M-phase (P21/c) ZrO2 (-101) film with 8 layers of metal ions and vacuum on both sides, 35 Å² surface cell, 1 O swapped for NH on each of the top and bottom faces by HSE06 on r²SCAN+rVV10 geometries (remark: this method missed its lab check; sensitive to the arrangement of H; the k-mesh can miss a band edge) => IE from the bulk valence band edge (two-face mean) 7.00 eV